According to PBEsol, the (100) surface of BeZnS2 (Pmn2_1) (slab thickness = 10.8 Å) has a surface energy of 0.58 J/m².
According to EAM (force field), the (100) surface of Ta3W2Mo (P2/m) (slab thickness = 5.6 Å) has a surface energy of 2.85 J/m².
According to PET-OMat-S (machine-learned potential), the (10-10) surface of RhAl6Ge2 (P-62m) (5.8 Å film) has a surface energy of 0.65 J/m².
According to HSE06, the (001) surface of tetragonal potassium tetrahydroborate (slab thickness = 13.0 Å) has a surface energy of 0.11 J/m².
At the r²SCAN level, the (11-20) surface of Pb2CGe (R3m) (6.1 Å film) shows a surface energy of -0.13 J/m².
At the r²SCAN level, the (100) surface of LaPtPdGa2 (P4/nmm) (slab thickness = 4.3 Å) shows a surface energy of 1.18 J/m².
According to LDA, the (101) surface of Y5CuGa4 (P4/mmm) (slab thickness = 13.7 Å) (remark: doubtful: it includes the strain energy of another functional's geometry) has a surface energy of 1.48 J/m².
According to HISS, the (110) surface of SrLa4Ag5 (P4/mmm) (8.0 Å film) (remark: doubtful: it includes the strain energy of another functional's geometry) has a surface energy of 0.77 J/m².
At the PBEsol level, the (101) surface of Ca2MgCu4 (I4/mcm) (slab thickness = 15.0 Å) shows a surface energy of 0.95 J/m².
According to HSE06, the (110) surface of Pt5Au (P4/mmm) (slab thickness = 9.9 Å) (remark: doubtful: it includes the strain energy of another functional's geometry) has a surface energy of 1.86 J/m².
At the r²SCAN level, the (110) surface of WRu2Zn (Fm-3m) (8.6 Å film) shows a surface energy of 2.73 J/m².
According to HISS, the (110) surface of Mn3Fe3Ni4 (P4/mmm) (6.9 Å film) (remark: doubtful: it includes the strain energy of another functional's geometry) has a surface energy of 0.82 J/m².
At the HSE06 level, the (100) surface of TiCoGe2 (P4/nmm) (slab thickness = 3.7 Å) (remark: doubtful: it includes the strain energy of another functional's geometry) shows a surface energy of 1.47 J/m².
According to PBEsol, the (001) surface of beta-CsBiS2 (P2_1/c) (slab thickness = 3.6 Å) has a surface energy of 0.26 J/m².
According to LDA, the (100) surface of CaNi2P4 (Fddd) (6.4 Å film) (remark: doubtful: it includes the strain energy of another functional's geometry) has a surface energy of 1.10 J/m².
At the PBEsol level, the (10-11) surface of Ca3N2 (P-3m1) (17.8 Å film) shows a surface energy of 0.75 J/m².
At the HSE06 level, the (11-20) surface of TiMo2RuN4 (P-3m1) (slab thickness = 4.3 Å) (remark: doubtful: it includes the strain energy of another functional's geometry) shows a surface energy of 2.33 J/m².
According to WC, the (100) surface of GaB4As5 (Imm2) (5.2 Å film) (remark: doubtful: it includes the strain energy of another functional's geometry) has a surface energy of 1.25 J/m².
At the HSE12s level, the (11-20) surface of Y3Sb2S (P-3m1) (12.5 Å film) (remark: doubtful: it includes the strain energy of another functional's geometry) shows a surface energy of 1.01 J/m².
At the PBEsol level, the (010) surface of Au2GeBi2 (P-1) (6.0 Å film) shows a surface energy of 0.48 J/m².
According to PBEsol, the (100) surface of Mn5Co (Cmmm) (7.0 Å film) (remark: doubtful) has a surface energy of 3.73 J/m².
At the PET-OMat-S (machine-learned potential) level, the (010) surface of ordered InP0.5Sb0.5 (Cm) (slab thickness = 8.8 Å) shows a surface energy of 0.40 J/m².
According to HISS, the (110) surface of CaLa4Te5 (I4/mmm) (slab thickness = 12.7 Å) (remark: doubtful: it includes the strain energy of another functional's geometry) has a surface energy of 0.39 J/m².
At the WC level, the (010) surface of BeCdHgTe3 (Cm) (slab thickness = 10.9 Å) (remark: doubtful: it includes the strain energy of another functional's geometry) shows a surface energy of 0.24 J/m².
According to PBEsol, the (10-10) surface of Zr3Ti3SiAs2 (P-62m) (slab thickness = 12.0 Å) has a surface energy of 2.10 J/m².
According to HSE12s, the (11-20) surface of Li2TlAsI6 (R-3) (slab thickness = 10.8 Å) (remark: doubtful: it includes the strain energy of another functional's geometry) has a surface energy of 0.09 J/m².
At the BEEF-vdW level, the (010) surface of Ta5Ru6Pt (Immm) (slab thickness = 10.2 Å) (remark: doubtful: it includes the strain energy of another functional's geometry) shows a surface energy of 2.50 J/m².
According to WC, the (110) surface of Zr2RuPd (P4/mmm) (slab thickness = 6.8 Å) (remark: doubtful: it includes the strain energy of another functional's geometry) has a surface energy of 1.72 J/m².
At the HSE06 level, the (001) surface of CoPd2 (C2/m) (11.9 Å film) (remark: doubtful: it includes the strain energy of another functional's geometry) shows a surface energy of 1.03 J/m².
According to HSE06, the (010) surface of CoIn2 (Fddd) (9.4 Å film) (remark: doubtful: it includes the strain energy of another functional's geometry) has a surface energy of -0.19 J/m².
According to LDA, the (111) surface of Sc6Ga2N (Fm-3m) (20.1 Å film) (remark: doubtful: it includes the strain energy of another functional's geometry) has a surface energy of 1.53 J/m².
At the r²SCAN level, the (010) surface of V3C (Pnma) (slab thickness = 9.8 Å) shows a surface energy of 3.23 J/m².